Computed values

| Compound | Method | r_max(O–Si), adsorbate-internal bonds [Å] |
|---|---|---|
| adsorbed cyclo-C(CF3)CHC(CF3)OSiO on the (111) surface of iridium | rev-vdW-DF2 | 1.76 |